First-principles data

Q: What does DFT-PBEsol give for Cd3Y2O6 in R3m?
A: The volume per atom is 15.8 A^3/atom.

Task: estimate the DFT-PBEsol result for orthorhombic YInS2 in Cmme, orthorhombic.
Answer: D(E) averaged from about 0.4 eV below to about 0.4 eV above EF 0.207 states/eV per atom

Task: estimate the DFT (r2SCAN) result for CuGaSnSe4 in I-4.
Answer: average electron effective mass 0.13 m_e

Q: What does DFT (r2SCAN) give for trigonal ordered Ba0.5Sr0.5Sc2O4 in P-31m, trigonal (remark: doubtful)?
A: The mh* (harmonic average over directions) is 3.037 m_e.

Task: estimate the TM result for tetragonal Mn2CaP2 in I4/mmm, tetragonal (+1% biaxial strain in the (001) plane).
Answer: net magnetization 0.45 μ_B/atom

Task: estimate the optB88-vdW result for rhombohedral YAg2NaCl6 in R3, rhombohedral.
Answer: formation energy -1.68 eV atom⁻¹

Task: estimate the HSE03 result for rhombohedral MoNb3C4 in R-3m, rhombohedral.
Answer: D(E) averaged from about 0.2 eV below to about 0.2 eV above EF 0.327 states/eV per atom

Q: What does SevenNet-l3i5 (machine-learned potential) give for triclinic BiScTe3 in P-1, triclinic?
A: The polycrystalline shear modulus in the Voigt-Reuss-Hill approximation is 10.55 GPa, the E_VRH is 27.26 GPa, the Poisson's ratio νH in the Hill approximation is 0.292, the polycrystalline longitudinal sound velocity is 2.430 km/s, the transverse acoustic velocity vT in polycrystalline form is 1.317 km/s and the Debye temperature derived from elastic moduli is 134.1 K.

Q: What does rVV10 give for monoclinic C24H14N2O2Se2 in P2_1/c, monoclinic (remark: doubtful: two programs disagree under rVV10)?
A: The mh* (harmonic average over directions) is 2.982 m_e.

Task: estimate the mBEEF result for trigonal SrSiNbVO8 in P3, trigonal (remark: doubtful).
Answer: mh* (harmonic average over directions) 2.243 m_e

Q: What does PET-OMat-S (machine-learned potential) give for rhombohedral Ta5C3Sb2 in R-3m, rhombohedral?
A: The formation energy is -0.37 eV atom⁻¹.

Q: What does DFT-PBEsol give for HfZrTi2V2Ru2 in P-4m2 (remark: not the ground state)?
A: The bulk modulus B0 is 150 GPa.